Computed values

1. In6LaY2 (10-10) (P6/mmm, #191), 22.1 Å thin film: MS-PBEl vacuum work function 4.0 eV
2. MgYCu2 (Fm-3m), (110) surface, 7.0 Å film: DFT-HSE06 vacuum work function 3.0 eV
3. As2CuY2 (11-20) (P63/mmc, #194), 8.1 Å thin film: DFT (LDA) vacuum work function 3.9 eV
4. Al6MnSi2 (10-10) (P-62m, #189), 11.8 Å thin film: optB86b-vdW vacuum work function 3.9 eV
5. AgY5 (1 1 0) (P4/mmm, #123), 7.5 Å thin film: MS-PBEl vacuum work function 2.8 eV
6. GeSi3VW (1 1 0) (P4mm, #99), 6.8 Å thin film: DFT-HSE06 vacuum work function 4.3 eV
7. AsBiLaNi2 (1 0 0) (P4/nmm, #129), 8.8 Å thin film: DFT-HSE06 (remark: doubtful: the cells may differ in a second way, such as a distortion that only some of them made, so their differences needn't come from the stated change) vacuum work function 4.0 eV
8. MgPdRhZn (1 1 0) (F-43m, #216), 8.6 Å thin film: WC (remark: doubtful) vacuum work function 4.4 eV
9. CaPb (1 1 0) (P4/mmm, #123), 12.6 Å thin film: DFT (LDA) vacuum work function 3.5 eV
10. Ag2BrCl3 (Pm, #6), two-dimensional (2D) nanosheet, 1-layer slab: HSE06+D3(BJ) (remark: doubtful) vacuum work function 7.3 eV
11. GeNi (10-10) (P6/mmm, #191), 14.3 Å thin film: DFT-r2SCAN vacuum work function 4.7 eV
12. La2YRhPd2Sn3 (Amm2), (010) surface, 13.1 Å film: DFT-r2SCAN vacuum work function 2.6 eV